DFT results

Within r2SCAN+rVV10, the magnesium aluminum sulfide MgAl₂S₄ (R3̄m, #166) (at 600 K) is found to have a 50% quantile of the κL-weighted phonon frequency distribution for a 100 nm grain size of 110 cm^-1 and a 90% quantile of the κL-weighted phonon frequency distribution for a 100 nm grain size of 190 cm^-1.
Within r2SCAN, the thallium copper zirconium selenide TlCuZrSe₃ (Cmcm, #63) (at 300 K) is found to have a 50% quantile of the κL-weighted phonon frequency distribution for a 100 nm grain size of 74 cm^-1 and a 90% quantile of the κL-weighted phonon frequency distribution for a 100 nm grain size of 158 cm^-1.
Within r2SCAN, the tin iridium selenide SnIrSe (P2₁/c, #14) (at 600 K) is found to have a 50% quantile of the κL-weighted phonon frequency distribution for a 100 nm grain size of 70 cm^-1 and a 90% quantile of the κL-weighted phonon frequency distribution for a 100 nm grain size of 125 cm^-1.
NdBi₂O₄Br (P4/mmm, #123) (at 600 K) was studied in r2SCAN, where its 50% quantile of the κL-weighted phonon frequency distribution for a 100 nm grain size equals 62 cm^-1 and its 90% quantile of the κL-weighted phonon frequency distribution for a 100 nm grain size equals 323 cm^-1.
the lithium calcium nitride LiCaN (Pnma, #62) (at 300 K) was studied in r2SCAN, where its 50% quantile of the κL-weighted phonon frequency distribution for a 100 nm grain size equals 125 cm^-1 and its 90% quantile of the κL-weighted phonon frequency distribution for a 100 nm grain size equals 298 cm^-1.
the cesium lithium scandium chloride Cs₂LiScCl₆ (R3̄m, #166) (at 300 K) was studied in r2SCAN+rVV10, where its 50% quantile of the κL-weighted phonon frequency distribution for a 100 nm grain size equals 33 cm^-1 and its 90% quantile of the κL-weighted phonon frequency distribution for a 100 nm grain size equals 91 cm^-1.
Within r2SCAN, PbAl2S4 (Cccm) (at 300 K) is found to have a 50% quantile of the κL-weighted phonon frequency distribution for a 100 nm grain size of 180 cm^-1 and a 90% quantile of the κL-weighted phonon frequency distribution for a 100 nm grain size of 322 cm^-1.
Within r2SCAN+rVV10, Bi₂Sb₂Te₃Se₃ (R3m, #160) (at 300 K) is found to have a 50% quantile of the κL-weighted phonon frequency distribution for a 100 nm grain size of 30 cm^-1 and a 90% quantile of the κL-weighted phonon frequency distribution for a 100 nm grain size of 107 cm^-1.